With HSE, we obtain for PdTa2Se6 (space group No. 12) a density of electronic states g(E) within roughly 0.4 eV on either side of the Fermi level of 0.113 states/eV per atom.
Calculations on the (11-20) surface of YTlSSe (space group P63mc) (10.1 Å film) with TM (remark: doubtful: it includes the strain energy of another functional's geometry) yield a γ_surf of 0.73 J/m2.
Calculations on a bromine substitutional on tellurium (Br_{Te}) (site 2 of 6) in Zn2CdBe3Te6 (space group No. 156) (1 of 24 replaced) with HSE (remark: doubtful) yield a computed maximum gap around the Fermi energy of 1.177 eV, a total spin magnetic moment of the cell of 0.500 μB and a largest local spin magnetic moment μ_spin of 0.023 μB.
Calculations on a neutral antimony vacancy (V_{Sb}) in Al7P4Sb3 (space group No. 146) (42 atoms per supercell) with HSE yield a computed maximum gap around the Fermi energy of 0.652 eV, a computed electronic gap between occupied and empty levels of 0.566 eV, a total spin magnetic moment of the cell of 1 μB and a largest local spin magnetic moment μ_spin of 0.114 μB.